DFT results

Formula	Case	Theory	e²qQ/h of ⁷³Ge [MHz]	η_EFG	∫(ρ↑ − ρ↓) dV over the atom's Voronoi cell [electrons]	Local s-channel spin population (PAW-sphere projection) [electrons]	l = 1 component of the spin population in the atom's PAW sphere [electrons]	Nd↑ − Nd↓ in the atom's PAW sphere [electrons]
tetragonal GeO2	Zn-on-Ge substitution, charge 0, spin 1, about Cs symmetry, nucleus: Ge with 6 O at 1.82 to 1.95 Å, 1.95 Å from the atom with the most spin	HSE06	22.0	0.13	-0.009	-0.004	-0.008	-0.001